Crystal & System & Theory & Remark & Si incorporation energy with uptake of α-cristobalite SiO2 and release of monoclinic HfO2 [eV per Si] & Δ(E_vac,near − E_vac,far) on doping (faces near to and far from the dopants) [eV] \\
\hline
slab model of the tetragonal HfO2 (101) surface (P42/nmc, free-standing, 6 cation layers) & indexed on a 3.6 × 3.6 × 5.2 Å cell, bare, doped with 1 Si for Hf per 45 Å² cell, dopants in the second cation layer & LDA on r²SCAN+rVV10 geometries & not checked against measurements & 0.591 & 0.16 \\